At the r2SCAN+rVV10 level, Ba2Ga2Ir (R-3m, #166) shows a magnetic moment per atom of 0.0 μ_B/atom.